Calculations on the (211) surface of CaB6 (Pm-3m) with DFT-r2SCAN yield an E_vac − E_F of 4.17 eV. Measurements on CaB6 (Pm-3m) find a work function of 2.86 eV (Richardson constant 2.6 A/cm2K2). With DFT-r2SCAN, we obtain for the (100) surface plane of ZrAl2 (zirconium dialuminide) (Fd-3m) an E_vac − E_F of 3.78 eV. With DFT-r2SCAN, we obtain for the (101) surface plane of scandium indium oxide (Sc3InO2) (Pmmn) an E_vac − E_F of 3.51 eV. Calculations on the (401) surface of La2BC (C2/m) with DFT-PBEsol yield an E_vac − E_F of 2.73 eV. With DFT-r2SCAN, we obtain for the (011) surface plane of intermetallic TaPt (Pmma) an E_vac − E_F of 4.67 eV. Calculations on the (101) surface of RbNi2P4 (I4/mmm) (no spin) with DFT-PBEsol yield an E_vac − E_F of 2.96 eV. With DFT-r2SCAN, we obtain for the (01-18) surface of La4RuGaTe2 (R-3m) an E_vac − E_F of 3.39 eV. With DFT-r2SCAN, we obtain for the (10-11) surface plane of intermetallic LuHf2Re6 (R-3m) an E_vac − E_F of 3.62 eV. With DFT-r2SCAN, we obtain for the (150) surface plane of niobium zinc nitride (Nb2ZnN) (Cmcm) an E_vac − E_F of 3.64 eV. With DFT-r2SCAN, we obtain for the (01-12) surface plane of nickel copper antimonide (NiCuSb2) (P-3m1) (nonmagnetic calculation) an E_vac − E_F of 4.64 eV. Calculations on the (10-10) surface of Ba2IrPd (P-3m1) with DFT-r2SCAN yield an E_vac − E_F of 1.68 eV. Calculations on the (111) surface plane of intermetallic Ti4AgGa7Al4 (Immm) with DFT-r2SCAN yield an E_vac − E_F of 4.43 eV. Calculations on the (103) surface plane of BaGeLaPd4Si3 (P21/m) with DFT-PBEsol yield an E_vac − E_F of 3.53 eV. With r2SCAN+rVV10, we obtain for the (110) surface of Nb4Pt4In3Ga (P-43m) an E_vac − E_F of 4.40 eV. Calculations on the (20-5) surface of Fe3Pd8 (C2/m) with DFT-r2SCAN yield an E_vac − E_F of 4.66 eV. Calculations on the (111) surface plane of tungsten cobalt phosphide (WCoP) (Pnma) (nonmagnetic calculation) with r2SCAN+rVV10 yield an E_vac − E_F of 4.66 eV.